First-principles data

Q: What does LDA+U give for Sr2TiNbO6 (P4/mmm) (+2.4% uniaxial strain along [110])?
A: The DOS within ~0.2 eV of EF is 0.199 states/eV per atom.

Q: What does PBEsol+D3(BJ) give for CuSn (P4/mmm)?
A: The DOS within ~0.2 eV of EF is 0.363 states/eV per atom.

Task: estimate the r2SCAN result for IrAgCuIn (Pmmm).
Answer: DOS within ~0.2 eV of EF 0.257 states/eV per atom and average Fermi velocity 7.205 10⁵ m/s

Task: estimate the r2SCAN result for Ti₂Nb₃Mo₃ (Pmm2) (-1.2% isotropic strain within the (010) plane).
Answer: DOS within ~0.2 eV of EF 1.124 states/eV per atom, strain energy per atom 3.953 meV per atom and average in-plane stress (σxx + σyy)/2 (tensile > 0) -3.008 GPa

Task: estimate the LDA result for InAlPBi (R3m) (-4.5% biaxial strain in the (0001) plane, other dimensions held).
Answer: DOS within ~0.2 eV of EF 0.019 states/eV per atom, strain energy per atom 54.50 meV per atom and average in-plane stress (σxx + σyy)/2 (tensile > 0) -7.771 GPa

Task: estimate the revPBE result for InBP₂ (P3m1).
Answer: DOS within ~0.2 eV of EF 0.079 states/eV per atom

Task: estimate the WC result for ordered TiTa₀.₅Nb₀.₅Ru₂ (Pmmm).
Answer: DOS within ~0.2 eV of EF 0.804 states/eV per atom

Task: estimate the r2SCAN result for antiperovskite La₃AlC.
Answer: DOS within ~0.2 eV of EF 0.627 states/eV per atom

Task: estimate the LDA result for hexagonal tungsten mononitride (P6̄m2).
Answer: DOS within ~0.2 eV of EF 0.481 states/eV per atom and average Fermi velocity 7.393 10⁵ m/s

Task: estimate the LDA result for AgPd₂AuIn₂ (P3m1).
Answer: DOS within ~0.2 eV of EF 0.381 states/eV per atom

Task: estimate the PBE result for CuCd₂ZnO₄ (P3m1).
Answer: DOS within ~0.2 eV of EF 0.463 states/eV per atom, spin polarisation near the Fermi level -59.27 % and largest atomic spin magnetic moment 0.400 Bohr magnetons

When unstrained Mn3GaN (cubic, Pm-3m) is measured, the ordered moment is 2.34 μB (for Mn, 4.2 K).
Q: What does PBEsol give for manganese gallium nitride (Pm3̄m) (+0.5% isotropic strain within the (001) plane)?
A: The DOS within ~0.2 eV of EF is 0.721 states/eV per atom, the spin polarisation near the Fermi level is -30.36 % and the largest atomic spin magnetic moment is 0.989 Bohr magnetons.

As measured, unstrained La2CoO4 (Cmce) has an ordered moment of 2.9 μB (for Co).
Q: What does PBE give for La₂CoO₄ (I4/mmm) (same cell size and shape as Nd₂CoO₄)?
A: The DOS within ~0.2 eV of EF is 0.340 states/eV per atom, the spin polarisation near the Fermi level is -68.18 % and the largest atomic spin magnetic moment is 1.391 Bohr magnetons.

Q: What does r²SCAN+rVV10 give for Pd₃Ni₃GeSi₂ (P6̄)?
A: The DOS within ~0.2 eV of EF is 0.235 states/eV per atom.

Q: What does PBE give for HoCoCd2Ga3 (P-4m2)?
A: The DOS within ~0.2 eV of EF is 0.820 states/eV per atom, the spin polarisation near the Fermi level is -37.49 % and the largest atomic spin magnetic moment is 3.580 Bohr magnetons.

Task: estimate the PBE+D3(BJ) result for Au2In (P63/mmc) (at 10 GPa).
Answer: DOS within ~0.2 eV of EF 0.225 states/eV per atom